Simulation summary

A Zn atom (neighbours O at 2.00, 2.12, 2.14 and 2.15 Å; H at 1.72 Å; nearest metal In at 3.07 Å; 1.72 Å from the defect) at an O vacancy holding two H (charge +2; as one H on metal and a hydroxyl; the missing O was bonded to 2 Ga and 1 Zn; nearest metals Ga at 2.0 Å, Zn at 2.1 Å, Ga at 2.5 Å, Ga at 3.1 Å and In at 3.4 Å) in InGaZnO4 in the amorphous state was studied in LAK ΔSCF on r²SCAN geometries (remark: not checked against measurements; a learned potential made the glass; without the cell's charged background, about 0.2 eV higher per unit of positive charge), where its core-level Zn 2p binding-energy shift (relative to its element's mean in the defect-free film) equals 0.16 eV.